[WC] tetragonal ZnSrSi3 (space group I4mm), on the lattice of SrAuSi3 (remark: doubtful): density of states within about 0.2 eV of the Fermi energy = 0.330 states/eV per atom
[GGA-PBEsol] rhombohedral CoIr2Ru2 (space group R3m), +3% uniaxial strain along [0001]: lattice constant a = 2.650 Å, lattice parameter c = 33.09 Å, volumetric mass density = 15.98 g cm⁻³, average nearest-neighbor distance ⟨d_NN⟩ = 2.626 Å, minimum first-shell distance around Co = 2.592 Å, longest Co–neighbour distance in the first coordination sphere = 2.653 Å